DFT results

Al2SbAs [P-4m2, tetragonal], point defect Mo(Al), chemically ordered alloy
functional: r²SCAN+rVV10
remark: the spin is unsure
number of unpaired spins in charge state +1: 2
number of unpaired spins in charge state 0: 3
Mo site-projected magnetic moment inside the PAW augmentation sphere, defect charge +1: 1.85 μB
Mo site-projected magnetic moment inside the PAW augmentation sphere, defect charge 0: 2.42 μB

3R-InSe, point defect C(i)
functional: r²SCAN+rVV10
remark: the spin is unsure; a lower state may be missing
number of unpaired spins in charge state -1: 1
C site-projected magnetic moment inside the PAW augmentation sphere, defect charge +1: 0.13 μB
C site-projected magnetic moment inside the PAW augmentation sphere, defect charge -1: 0.07 μB

Ge4Se3S [P-1, triclinic], point defect Co(Ge), ordered alloy, 2i site coordinated by 1 S and 2 Se, mean distance 2.53 Å
functional: r²SCAN+rVV10
number of unpaired spins in charge state 0: 3
number of unpaired spins in charge state -1: 2
Co site-projected magnetic moment inside the PAW augmentation sphere, defect charge 0: 2.37 μB
Co site-projected magnetic moment inside the PAW augmentation sphere, defect charge -1: 1.83 μB

Pb2ZrTiO6 [R3m, rhombohedral], point defect Ru(Zr)
functional: r2SCAN
remark: the spin is unsure
number of unpaired spins in charge state -2: 0.0
number of unpaired spins in charge state -4: 0.0
Ru site-projected magnetic moment inside the PAW augmentation sphere, defect charge +3: 0.77 μB
Ru site-projected magnetic moment inside the PAW augmentation sphere, defect charge +2: 1.39 μB
Ru site-projected magnetic moment inside the PAW augmentation sphere, defect charge +1: 1.98 μB
Ru site-projected magnetic moment inside the PAW augmentation sphere, defect charge 0: 1.46 μB

α-Ga2O3, point defect Pt(i)
functional: r2SCAN
remark: the spin is unsure; a lower state may be missing
number of unpaired spins in charge state +3: 1
number of unpaired spins in charge state +2: 0.0
number of unpaired spins in charge state 0: 0.0
Pt site-projected magnetic moment inside the PAW augmentation sphere, defect charge +3: 0.54 μB

Si2CN4 [Aea2, orthorhombic], point defect Fe(Si)
functional: r2SCAN
number of unpaired spins in charge state 0: 4
number of unpaired spins in charge state -1: 5
number of unpaired spins in charge state -2: 4
Fe site-projected magnetic moment inside the PAW augmentation sphere, defect charge 0: 3.28 μB
Fe site-projected magnetic moment inside the PAW augmentation sphere, defect charge -1: 3.92 μB
Fe site-projected magnetic moment inside the PAW augmentation sphere, defect charge -2: 3.45 μB

cubic Dy2O3, point defect Ag(i)
functional: r2SCAN
remark: the spin is unsure; a lower state may be missing; 4f moments left out
number of unpaired spins in charge state +3: 2
number of unpaired spins in charge state +2: 1
number of unpaired spins in charge state +1: 0.0
Ag site-projected magnetic moment inside the PAW augmentation sphere, defect charge +3: 0.49 μB
Ag site-projected magnetic moment inside the PAW augmentation sphere, defect charge +2: 0.30 μB

GaAlSb2 [P-4m2, tetragonal], point defect W(Ga), chemically ordered alloy
functional: r²SCAN+rVV10
remark: the spin is unsure
number of unpaired spins in charge state +1: 2
W site-projected magnetic moment inside the PAW augmentation sphere, defect charge +1: 1.73 μB